{"formula": "Co-Ir compound Co3Ir", "sg": "P63/mmc, #194", "case": "(20-21) surface", "xc": "DFT (r2SCAN)", "surface energy per unit area [J/m²]": 2.46}
{"formula": "Pd-Ag-Au compound Pd5Ag2Au5", "sg": "P-4m2, #115", "case": "(113) surface", "xc": "DFT (r2SCAN)", "surface energy per unit area [J/m²]": 1.20}
{"formula": "Li6Mg2ZnSi3Te12", "sg": "I-4", "xc": "DFT (r2SCAN)", "crystal density [g/cm^3]": 4.04, "E_compound − E_competing phases [meV per atom]": 3, "cohesive energy of the solid [eV atom⁻¹]": 3.03}
{"formula": "Lu2PdSi3 (lutetium palladium silicide)", "sg": "C2221, #20", "xc": "DFT (r2SCAN)", "average Pd 3d5/2 screening shift [eV]": 0.83}
{"formula": "Na5Ca2LaN2 (sodium calcium lanthanum nitride)", "sg": "P3m1, #156", "case": "spin-orbit: if heavy", "xc": "phonons alone in r²SCAN, at 300 K", "resistivity due to phonon scattering at 300 K, calculated with the r2SCAN functional and any correction for spin-orbit interaction [micro-ohm cm]": 7.40, "electron MFP at 300 K (r²SCAN, incl. SOC correction if any) [nm]": 29.2}
{"formula": "beta-NaFeO2-type magnesium tin nitride", "xc": "hybrid DFT (HSE06)", "mean atomic volume [Å³/atom]": 13.8}
{"formula": "Ba2SiSb2As2", "sg": "Fdd2, #43", "xc": "hybrid DFT (HSE06)", "calculated E_gap [eV]": 0.71}
{"formula": "MgPd5Te2 (magnesium palladium telluride)", "sg": "I4/mmm, #139", "case": "(001) surface", "xc": "DFT-PBEsol", "vacuum work function [eV]": 4.50}
{"formula": "Mo2Hf2KRbCs2N8", "sg": "P21, #4", "xc": "hybrid DFT (HSE06)", "calculated E_gap [eV]": 2.84}
{"formula": "Sc3AlO6", "sg": "R-3", "case": "temperature: 300", "xc": "Boltzmann equation in r²SCAN", "r²SCAN-calculated mean κ_ph at 300 K [W m-1 K-1]": 17.2, "minimum over directions of the lattice thermal conductivity κ_l at 300 K from r2SCAN Boltzmann transport [W m-1 K-1]": 15.66, "ratio of κ_L in the most conductive direction to that in the least conductive at 300 K (Boltzmann transport, r²SCAN)": 1.15, "average phonon linewidth-to-frequency ratio at 300 K from the Boltzmann transport equation with r2SCAN [%]": 1.13, "off-diagonal share of the lattice thermal conductivity at 300 K from r2SCAN Boltzmann transport [%]": 4.52}
{"formula": "CrVWO6 (chromium vanadium tungsten oxide)", "sg": "P42nm, #102", "xc": "r²SCAN+U", "shear modulus [GPa]": 99, "Young's modulus [GPa]": 258}
{"formula": "WMoS8 (tungsten molybdenum sulfide)", "sg": "P1, #1", "case": "carriers: holes", "xc": "hybrid DFT (HSE06)", "smallest eigenvalue of the HSE06 hole effective mass tensor [mₑ]": 0.35, "assured hole density-of-states effective mass (HSE06) [mₑ]": 0.68, "HSE06 hole complexity factor": 1.3, "assured hole Fermi surface complexity factor (HSE06)": 1.3, "minimum vertical separation between the two highest valence bands near the VBM (HSE06) [eV]": 0.12}
{"formula": "In5Ge5Si5AsP4", "sg": "Pmn21, #31", "xc": "r²SCAN+rVV10", "formation energy [eV atom⁻¹]": -0.15}
{"formula": "tantalum oxide dichloride", "sg": "C2/m, #12", "xc": "hybrid DFT (HSE06)", "calculated E_gap [eV]": 1.82}
{"formula": "WMoTe4 (tungsten molybdenum telluride)", "sg": "P-6m2, #187", "xc": "r²SCAN+rVV10", "mean atomic volume [Å³/atom]": 25.8}
{"formula": "Cr2O3", "sg": "R-3c", "xc": "DFT (r2SCAN)", "formation energy [eV atom⁻¹]": -2.44, "experimental value": "formation enthalpy -1128.4 kJ/mol (hexagonal, 298 K)"}